DFT results

Calculations on ligand substitution in water ([Fe(C6H4O2)(H2O)4]⁺ + C6H4O2²⁻ ⇄ [Fe(C6H4O2)2(H2O)2]⁻ + 2 H2O) (ligand, in any protonation state: catecholate) with LC-ωPBE-D3(BJ)/SMD//B3LYP-D4 with no outer waters (remark: the same calculation in ωB97M-V/SMD missed its lab check; the method's mean absolute error on like measurements is 8.8 log units; a ligand is largely a radical, so the oxidation state is only formal) yield a log10 of the complex formation constant at 25 °C of 26.8.

Calculations on gas-phase dissociative attachment (e + GaH(NH2) → NH2 + GaH⁻) with PBE0-D3(BJ)//ωB97X-D3(BJ) (remark: not checked against measurements) yield an E_th (thermochemical, 0 K) of 1.99 eV.

Calculations on an O atom (in C3H9O3Si; bonded to C and Si; accepting an H bond from O; one of 3 alike) of the adsorbed product of the step O-H* + SiPh(OMe)3 → O-Si(OMe)3* + C6H6 on α-cristobalite SiO2(101) slab with single (Q3) silanols at a coverage of 4.9 nm⁻² (surface coverage 0.61 nm⁻²) with PBEsol ΔSCF on r2SCAN+rVV10 geometries (remark: not checked against measurements; the product may have lower forms) yield a core-level O 1s binding-energy shift (relative to O bonded to C and Si in gaseous SiPh(OMe)3) of 0.68 eV.

With r2SCAN + defect scattering theory, we obtain for the zirconium self-interstitial in ZrAl intermetallic [Cmcm] (one host Al atom pushed out of its lattice position) (remark: not checked against measurements; less reliable, as a host atom has left its site; may depend on the cell's size; another form may be the real one) a Tr(Δρ_0)/(3c) (c → 0) of 58.9 μΩ cm per at.%, a Δρ_0,a/c in the dilute limit of 25.0 μΩ cm per at.%, a Δρ_0,b/c in the dilute limit of 78.7 μΩ cm per at.% and a specific residual resistivity along the c axis (dilute limit) of 72.9 μΩ cm per at.%.

With transition-state theory on rev-vdW-DF2//r2SCAN+rVV10, we obtain for the reaction Ru(dmbd)(CO)3 → Ru(dmbd)(CO)2* + CO* (Ru(dmbd)(CO)3 = tricarbonyl(2,3-dimethylbutadiene)ruthenium) at a full inhibitor layer of aniline (bound by aniline → C6H6N* + ½ H2; 4.5 per nm²), less one molecule per cell, on bare TiN(100) (1.78 nm² cell, gas at 10 Pa) (remark: not checked against measurements; the product can fall back, so it assumes a further step that takes 1 s; with estimated vibrations) a common logarithm of the net per-site reaction rate in s⁻¹ at 150 °C, competition from other reactions ignored of -27.4, a common logarithm of the net per-site reaction rate in s⁻¹ at 250 °C, competition from other reactions ignored of -25.3 and a common logarithm of the net per-site reaction rate in s⁻¹ at 350 °C, competition from other reactions ignored of -23.8.

Calculations on gaseous Mo(allyl)3 (name: tris(allyl)molybdenum) with ωB97M-V//ωB97X-D3(BJ) (remark: a ground state's spin is unsure) yield a cation relaxation energy (E_relaxed − E_neutral geometry) of -0.58 eV.

With ωB97M(2)//PBE0-D3(BJ), we obtain for the gas-phase reaction [ZnH(SMe)]2 → 2 ZnH(SMe) (remark: not checked against measurements) a heat of dissociation at 298 K of 116.1 kJ/mol.

With LAK ΔSCF on r2SCAN geometries, we obtain for an added Al atom (bonded to 1 O at 1.87 Å, 1 C at 2.07 Å and 1 Al at 2.83 Å; in the electrode's outer plane) at Al on Ti's site (in the electrode's outer plane) in a stack of Ti3AlC(001)/a-HfO2/Ti3AlC(001) stack (remark: atoms' shifts narrowly missed their lab check; one small model of the interface; the stack's own moments are left out; the frozen core made Al's shifts 12% off in test molecules) an Al 2p XPS peak shift on the binding-energy scale, measured from the mean position inside the defect-free electrode of 1.54 eV.

Calculations on interstitial P in diamond cubic Si [Fd-3m] with r2SCAN with HSE06 band edges (remark: a lower state may be missing; a charge may not be stable) yield a zero-phonon line for hole capture in charge state 0 of 0.70 eV, an E_rel (h⁺ capture at q = 0) of 0.59 eV, a mean phonon energy of the q → q + 1 hole-capture transition with q = 0 of 16 meV, a lower limit on the Huang–Rhys factor for hole capture by a center of charge 0 of 36.3 and a ΔE_b (classical, nonradiative hole capture, q = 0) of 0.00 eV.

With r2SCAN, we obtain for F interstitial defect in amorphous InGaZnO4, cooling rate = 3 K/ps (site where it relaxes to a fluoride ion in the -1 charge state, F coordinated to Zn (1.89 Å) and Ga (2.09 Å), Fermi level at the CBM, relative to ½F2) (remark: a learned potential made the glass; not checked against measurements; one site in one model; includes a lasting rearrangement of the glass) an energy required to form the defect in charge state -1 of -2.74 eV.

With ωB97X-D3(BJ), we obtain for gaseous IrF6 (name: iridium hexafluoride) a Hirshfeld partial charge on iridium of 0.87 e, a Hirshfeld charge on each F atom of -0.15 e, an Ir Hirshfeld spin population of 1.86 and a Hirshfeld ρ_s per F atom of 0.19.

With transition-state theory with Eckart tunneling on ωB97M-V//ωB97X-D3(BJ), we obtain for gas-phase ligand exchange between WF6 and Al(N(CH3)2)3 to form W(N(CH3)2)F5 and Al(N(CH3)2)2F (remark: not checked against measurements; overstated, as the saddle lies below the reactants) a log10 rate constant (cm3 molecule-1 s-1, 100 °C, high-P limit) of -15.3, a log10 rate constant (cm3 molecule-1 s-1, 200 °C, high-P limit) of -15.2, a log10 rate constant (cm3 molecule-1 s-1, 300 °C, high-P limit) of -15.1 and a log10 rate constant (cm3 molecule-1 s-1, 400 °C, high-P limit) of -15.0.